Computed values

- CuTaO$_3$ (R$\bar{3}$): r²SCAN+U+rVV10 mean atomic volume 11.5 Å3/atom
- Ca7Al4Ge6 (Amm2): r2SCAN incompressibility 52 GPa
- Ta$_3$InB$_3$ (Cmcm): r2SCAN magnetization M 0.00 μB/atom
- AuInTe2 (P-4m2): r2SCAN magnetization M 0.00 μB/atom
- Rb$_2$MgI$_2$Cl$_2$ (I4/mmm): r²SCAN+rVV10 magnetization M 0.00 μB/atom
- Hg$_4$Cd$_{30}$Te (P3): r²SCAN+rVV10, for its lowest face specific surface energy 0.26 J m-2, work function Φ 4.17 eV
- Ag$_2$MgSiSe$_3$S (Cm): r2SCAN crystal density 4.61 g/cc, E$_{compound}$ − E$_{competing}$ phases 53 meV per atom, cohesive energy 3.47 eV/atom
- Zn27Se26 (F-43m): HSE06 calculated VBM–CBM gap 2.26 eV
- Ca$_5$AlSiSb (Ima2), (100) face: r2SCAN γ$_{surf}$ 0.63 J m-2
- Hf$_2$Co$_2$SbAs (I$\bar{4}$2d): r2SCAN E$_{form}$ -0.73 eV/atom
- K$_7$NaSn$_8$O$_{12}$ (R3): HSE06 mean atomic volume 20.8 Å3/atom
- KP$_4$N$_7$ (Pnma): r2SCAN E$_{form}$ -0.65 eV/atom
- Ca$_6$La$_5$AuGa$_{18}$O$_6$S$_{36}$ (P1): HSE06 magnetization M 0.00 μB/atom
- BaB$_2$O$_4$ (Aea2), (010) face: r²SCAN+rVV10 ionization potential (semilocal DFT) 6.09 eV, semilocal EA 0.85 eV
- Na$_2$BaCuGaSi$_3$ (Pmn2$_1$): r2SCAN E$_{form}$ -0.26 eV/atom
- BaBi$_6$O$_4$(PO$_4$)$_4$ (P$\bar{1}$): HSE06 calculated E$_g$^dir 4.88 eV, crystal density 6.88 g/cc, E$_{compound}$ − E$_{competing}$ phases -16 meV per atom